{"formula": "Co2FeAl", "sg": "Cmmm", "xc": "DFT (PBE)", "remark": "doubtful: it includes the strain energy of another functional's geometry", "energy relative to the Cmmm ordering with 50% unlike pairs [meV atom⁻¹]": -4.705}